Within rev-vdW-DF2, Ru(dmbd)(CO)3 adsorbed on Ru(0001) precovered with 7.5 NH per nm² (1.59 nm² cell, dmbd: 2,3-dimethylbutadiene) is found to have a longest C–O bond in the adsorbed species of 1.25 Å.